First-principles data

LiIr (space group P-6m2, #187) was studied in vdW-DF-cx, where its D(E) averaged from about 0.2 eV below to about 0.2 eV above E_F equals 0.649 states/eV per atom.
As measured, unstrained MgB2 (P6/mmm) has a band gap of 0 eV (a metal, no gap). Within RPBE, AlB2-type magnesium diboride (space group P6/mmm, #191) (uniaxially strained by -1.5% along [11-20], zero transverse strain) is found to have a theoretical energy gap of 0.0 eV.
Within PBEsol, beta-strontium cyanamide (+0.8% (0001) biaxial strain) is found to have a m_h* (harmonic average over directions) of 0.865 m_e, an E(ε) − E(0) of 0.503 meV per atom and an average in-plane normal stress (+ tensile, − compressive) of 0.705 GPa.
Within PBEsol, NbW3 (space group Fm-3m, #225) is found to have a K_0 of 291 GPa.